r2SCAN+rVV10 run on VS₃ (P2₁/m) finished: density = 3.43 g/cc, cohesive energy (E_coh) = 4.33 eV per atom
HSE06+D3 run on NiZrSe5 (Pmn21) finished: density = 6.19 g/cc
r2SCAN run on CoNiB (P4/mbm) finished: density = 8.29 g/cc, signed distance to the hull of all other phases (positive above) = 24 meV per atom, cohesive energy (E_coh) = 5.41 eV per atom, total density of states (TDOS) at EF = 0.54 per eV per atom
r2SCAN+U+rVV10 run on iron(II) tantalate (P1̄) finished: density = 7.67 g/cc [measured: FeTa2O6 (tapiolite, P42/mnm): density = 7.9 g/cm³]
r2SCAN+U run on MnCuSbO₄ (P2/m) finished: density = 5.04 g/cc
r2SCAN run on SnZn₂Sr₂N₄ (R3̄m) finished: density = 6.40 g/cc, signed distance to the hull of all other phases (positive above) = 49 meV per atom, cohesive energy (E_coh) = 3.63 eV per atom
r2SCAN run on TiGeRuO6 (C2221) finished: density = 5.37 g/cc, signed distance to the hull of all other phases (positive above) = 209 meV per atom, cohesive energy (E_coh) = 5.45 eV per atom
r2SCAN run on Th₄FeCoC₄H₂ (Pmmm) finished: density = 10.11 g/cc, signed distance to the hull of all other phases (positive above) = 79 meV per atom, cohesive energy (E_coh) = 6.08 eV per atom, total density of states (TDOS) at EF = 0.27 per eV per atom